First-principles data

Task: estimate the LDA (VWN) result for MoS4V [P-6m2].
Answer: density of states within about 0.4 eV of the Fermi energy 0.405 states/eV per atom and maximum local spin moment 0.001 Bohr magnetons

Task: estimate the r²SCAN result for CNTi4 [I-4m2].
Answer: density of states within about 0.4 eV of the Fermi energy 0.498 states/eV per atom

Q: What does GGA-PBE give for AgC2Mn6Zn [P4/mmm]?
A: The density of states within about 0.4 eV of the Fermi energy is 0.733 states/eV per atom, the electron spin polarization in an energy window around EF is -21.71 % and the maximum local spin moment is 2.634 Bohr magnetons.

Task: estimate the AM05 result for C2Nb2S2SbTa [Pmn21] (superlattice with a 2 + 2 repeat).
Answer: density of states within about 0.4 eV of the Fermi energy 0.450 states/eV per atom